Calculated properties

- Si–N bond-breaking reaction between H2PO4⁻ and a cluster mimicking silicon nitride (Si(NH2)2F-NHSiH3) under aqueous conditions, plus 3 explicit H2O, etchant conc. 1 M, proceeding associatively: LC-ωPBE-D3(BJ)/SMD//B3LYP-D4 (remark: this method missed its lab check; the change with temperature is unreliable; probably overstates the barrier, as another protonated group would leave first; rough, as its top isn't a saddle; B3LYP-D4 and ωB97M-V disagree, so the saddle may be misplaced; ωB97M-V's Si-N barriers are far below those from measured etch rates) log10 of the Eyring rate constant per bond (s⁻¹) at 80 °C and 1 M etchant 2.2, log10 of the Eyring rate constant per bond (s⁻¹) at 160 °C and 1 M etchant 4.4
- Si–Si bond rupture on H₂O attack in aqueous medium (silicon represented by the cluster SiH2(SiH3)–SiH3), extra explicit H2O: 4, medium: pure water, mechanism: direct with no adduct: ωB97M-V/C-PCM//B3LYP-D4 (remark: this method missed its lab check; the change with temperature is unreliable) common logarithm of the transition-state theory (TST) rate per bond per second in pure water at 80 °C -9.6, common logarithm of the transition-state theory (TST) rate per bond per second in pure water at 160 °C -7.0
- Si–N scission of a water-solvated silicon nitride cluster (SiH(OH)2-NHSiH3) by H3PO4 in combination with the H3O⁺ cation, 3 additional explicit water molecules, 1 M preassociated etchant, associative pathway: r2SCAN-D4/SMD//B3LYP-D4 (remark: this method missed its lab check; the change with temperature is unreliable; ωB97M-V's Si-N barriers are far below those from measured etch rates) log₁₀(k_TST/s⁻¹) per bond (80 °C, [preassociated etchant] = 1 M) 8.6, log₁₀(k_TST/s⁻¹) per bond (160 °C, [preassociated etchant] = 1 M) 7.6
- Si-H cleavage reaction between F⁻(aq) and the Si(SiH3)(SnH3)(OH)-H cluster model of SiGeSn, plus 3 explicit H2O, etchant conc. 1 M, proceeding associatively: PBE0-D3(BJ)/SMD//B3LYP-D4 (remark: this method missed its lab check; the change with temperature is unreliable) log10 of the Eyring rate constant per bond (s⁻¹) at 80 °C and 1 M etchant -0.5
- the aqueous cleavage of the Si-C bond of Si(OH)3-C2H5 (a cluster model of a low-k film, as made or after a plasma) by acid hydrolysis with H3O⁺, 3 further explicit waters, etchant at 1 mol/L, dissociative path: DLPNO-CCSD(T)/CBS//B3LYP-D4 plus ωB97M-V/SMD solvation (remark: this method missed its lab check; the change with temperature is unreliable; probably too high, as the hydronium must stay beside the bond) log10 of the Eyring rate constant per bond (s⁻¹) at 80 °C and 1 M etchant -15.3, log10 of the Eyring rate constant per bond (s⁻¹) at 160 °C and 1 M etchant -11.8
- F⁻-induced Ti–O bond scission in the TiO2 model cluster Ti(OH)3-OTi(OH)3 in water, 4 additional explicit water molecules, 1 M etchant, pathway in which the metal first binds the incoming group: PBE0-D3(BJ)/SMD//B3LYP-D4 (remark: this method missed its lab check; the change with temperature is unreliable; the metal has fewer neighbors than in many solids, so may react far more easily than its film; the metal may hold too few waters; ωB97M-V's barriers on metals are below measured ones; forms with a further bridge, which can be much lower, were left out) log10 of the Eyring rate constant per bond (s⁻¹) at 80 °C and 1 M etchant 5.6
- aqueous cleavage of the Si-B bond of SiH2(OH)-BH3⁻ (a cluster model of boron-doped silicon) by water (helped by H3PO4), 3 extra explicit H2O, [etchant] = 1 M, direct route, no adduct: r2SCAN-D4/SMD//B3LYP-D4 (remark: this method missed its lab check; the change with temperature is unreliable) log10 of the Eyring rate constant per bond (s⁻¹) at 80 °C and 1 M etchant 2.5, log10 of the Eyring rate constant per bond (s⁻¹) at 160 °C and 1 M etchant 2.6
- aqueous-phase H2O2 oxidation of the Ge-H bond in the Ge(GeH3)(OH)2-H cluster model of Ge, 3 additional explicit water molecules, 1 M etchant, stepwise oxidation: r2SCAN-D4/SMD//B3LYP-D4 (remark: this method missed its lab check; the change with temperature is unreliable; ωB97M-V's barriers for Ge and SiGe are far above those from measured etch rates) log10 of the Eyring rate constant per bond (s⁻¹) at 80 °C and 1 M etchant -3.7
- BF2-OSi(OH)3 + F⁻ reaction in water (B-O cleavage, borosilicate glass cluster model), plus 3 explicit H2O, etchant conc. 1 M, proceeding associatively: DLPNO-CCSD(T)/CBS//B3LYP-D4 plus ωB97M-V/SMD solvation (remark: this method missed its lab check; the change with temperature is unreliable; the vibrations don't confirm a saddle) log10 of the Eyring rate constant per bond (s⁻¹) at 80 °C and 1 M etchant -1.7
- reaction of H2F3⁻(aq) with the low-k SiOCH model cluster Si(CH3)2(OH)-OSiH3 that cleaves the Si–O bond, plus 3 explicit H2O, etchant conc. 1 M, proceeding associatively: r2SCAN-D4/SMD//B3LYP-D4 (remark: this method missed its lab check; the change with temperature is unreliable) log10 of the Eyring rate constant per bond (s⁻¹) at 80 °C and 1 M etchant 1.0
- aqueous H2O2 etch step on an oxidized Sn nitride surface (cluster Sn(OH)3-NHSn(OH)3, Sn-N bond broken, O-O bond kept), 3 additional explicit water molecules, 1 M etchant, pathway in which the metal first binds the incoming group: LC-ωPBE-D3(BJ)/SMD//B3LYP-D4 (remark: this method missed its lab check; the change with temperature is unreliable; the metal has fewer neighbors than in many solids, so may react far more easily than its film; the metal may hold too few waters; ωB97M-V's barriers on metals are below measured ones; forms with a further bridge, which can be much lower, were left out) log10 of the Eyring rate constant per bond (s⁻¹) at 80 °C and 1 M etchant 3.6
- reaction of HF with Si(OH)F2–OSiH3 (model compound for SiO2) that cleaves the Si–O linkage in aqueous solution, 1 extra explicit H2O, 1 M etchant, associative mechanism: LC-ωPBE-D3(BJ)/SMD//B3LYP-D4 (remark: this method missed its lab check; the change with temperature is unreliable) log10 of the Eyring rate constant per bond (s⁻¹) at 80 °C and 1 M etchant 3.6
- Sn–O bond cleavage in Sn(OH)3-OSn(OH)3 (a cluster model of SnO2) by H2O2 in aqueous solution with the reagent's O–O bond left intact, 3 additional explicit water molecules, 1 M etchant, pathway in which the metal first binds the incoming group: LC-ωPBE-D3(BJ)/SMD//B3LYP-D4 (remark: this method missed its lab check; the change with temperature is unreliable; the metal has fewer neighbors than in many solids, so may react far more easily than its film; the metal may hold too few waters; ωB97M-V's barriers on metals are below measured ones; forms with a further bridge, which can be much lower, were left out) log10 of the Eyring rate constant per bond (s⁻¹) at 80 °C and 1 M etchant 6.7
- Si–H bond-breaking reaction of the model silicon cluster Si(SiH3)3-H with HF2⁻ in water, plus 4 explicit H2O, etchant conc. 1 M, proceeding associatively: PBE0-D3(BJ)/SMD//B3LYP-D4 (remark: this method missed its lab check; the change with temperature is unreliable) log10 of the Eyring rate constant per bond (s⁻¹) at 80 °C and 1 M etchant -1.2
- breaking of the Si–F bond in Si(OH)3-F by aqueous OH⁻, plus 2 explicit H2O, etchant conc. 1 M, proceeding associatively: DLPNO-CCSD(T)/CBS//B3LYP-D4 plus ωB97M-V/SMD solvation (remark: this method missed its lab check; the change with temperature is unreliable) log10 of the Eyring rate constant per bond (s⁻¹) at 80 °C and 1 M etchant 4.6
- Si–Si bond cleavage in the silicon cluster model SiHF2-SiH3 by HF and H3O⁺ in aqueous solution, 3 additional explicit water molecules, 1 M preassociated etchant, associative pathway: LC-ωPBE-D3(BJ)/SMD//B3LYP-D4 (remark: this method missed its lab check; the change with temperature is unreliable) log₁₀(k_TST/s⁻¹) per bond (80 °C, [preassociated etchant] = 1 M) -7.8
- reaction of HF with WO2(OH)–OWO2OH (model compound for WO3) that cleaves the W–O linkage in aqueous solution, 3 additional explicit water molecules, 1 M etchant, pathway in which the metal first binds the incoming group: LC-ωPBE-D3(BJ)/SMD//B3LYP-D4 (remark: this method missed its lab check; the change with temperature is unreliable; the metal has fewer neighbors than in many solids, so may react far more easily than its film; the metal may hold too few waters; ωB97M-V's barriers on metals are below measured ones; forms with a further bridge, which can be much lower, were left out) log10 of the Eyring rate constant per bond (s⁻¹) at 80 °C and 1 M etchant 5.1
- the aqueous oxidation of the Ge-Si bond of Ge(OH)3-SiH3 (a cluster model of SiGe) by H2O2 with NH3, 3 further explicit waters, etchant at 1 mol/L, its parts already together, multistep oxidation: LC-ωPBE-D3(BJ)/SMD//B3LYP-D4 (remark: this method missed its lab check; the change with temperature is unreliable; ωB97M-V's barriers for Ge and SiGe are far above those from measured etch rates) log₁₀(k_TST/s⁻¹) per bond (80 °C, [preassociated etchant] = 1 M) 0.2
- reaction of H3PO4 with AlCl2(H2O)–PH2 (model compound for AlP) that cleaves the Al–P linkage in aqueous solution, 3 additional explicit water molecules, 1 M etchant, pathway in which the metal first binds the incoming group: LC-ωPBE-D3(BJ)/SMD//B3LYP-D4 (remark: this method missed its lab check; the change with temperature is unreliable; the vibrations don't confirm a saddle; the metal has fewer neighbors than in many solids, so may react far more easily than its film; the metal may hold too few waters; ωB97M-V's barriers on metals are below measured ones) log10 of the Eyring rate constant per bond (s⁻¹) at 80 °C and 1 M etchant 6.6, log10 of the Eyring rate constant per bond (s⁻¹) at 160 °C and 1 M etchant 7.7
- the aqueous cleavage of the Zr-O bond of ZrF3-OZr(OH)3 (a cluster model of ZrO2) by OH⁻, 3 further explicit waters, etchant at 1 mol/L, hydrolysis: PBE0-D3(BJ)/SMD//B3LYP-D4 (remark: this method missed its lab check; the change with temperature is unreliable; the metal has fewer neighbors than in many solids, so may react far more easily than its film; the metal may hold too few waters; ωB97M-V's barriers on metals are below measured ones; forms with a further bridge, which can be much lower, were left out) log10 of the Eyring rate constant per bond (s⁻¹) at 80 °C and 1 M etchant 4.4
- Ge-Ge bond cleavage in Ge(GeH3)(OH)2-GeH3 (a cluster model of germanium) by OH⁻ in aqueous solution, no explicit water beyond the model, etchant concentration 1 mol·L⁻¹, associative mechanism: ωB97M-V/C-PCM//B3LYP-D4 (remark: this method missed its lab check; the change with temperature is unreliable; with so few waters the barrier may be far off; ωB97M-V's barriers for Ge and SiGe are far above those from measured etch rates) log10 of the Eyring rate constant per bond (s⁻¹) at 80 °C and 1 M etchant 6.8
- aqueous cleavage of the Si-H bond of Si(OH)-H on an edge of a ten-atom cage cut from silicon and capped with H, as on a (100) face (a cluster model of silicon) by water (helped by NH3), plus 3 explicit H2O, etchant conc. 1 M, proceeding associatively: ωB97M-V/C-PCM//B3LYP-D4 (remark: this method missed its lab check; the change with temperature is unreliable; rough, as its top isn't a saddle) log10 of the Eyring rate constant per bond (s⁻¹) at 80 °C and 1 M etchant -0.8
- reaction of HCl with NbO(OH)2–ONbO(OH)2 (model compound for Nb2O5) that cleaves the Nb–O linkage in aqueous solution, via initial addition of the incoming ligand to the metal, 1 M etchant as a preformed complex, 3 added explicit waters: r2SCAN-D4/SMD//B3LYP-D4 (remark: this method missed its lab check; the change with temperature is unreliable; the metal has fewer neighbors than in many solids, so may react far more easily than its film; the metal may hold too few waters; ωB97M-V's barriers on metals are below measured ones; forms with a further bridge, which can be much lower, were left out) log₁₀(k_TST/s⁻¹) per bond (80 °C, [preassociated etchant] = 1 M) 7.6
- solution-phase oxidation of the Si-Si linkage of SiH3-SiH3 (a molecular cluster representing silicon) by H2O2 in water, c(etchant) = 1 mol dm⁻³, one-step oxidation, no extra explicit water molecules: DLPNO-CCSD(T)/CBS//B3LYP-D4 plus ωB97M-V/SMD solvation (remark: this method missed its lab check; the change with temperature is unreliable; another saddle is lower in this method) log10 of the Eyring rate constant per bond (s⁻¹) at 80 °C and 1 M etchant -13.4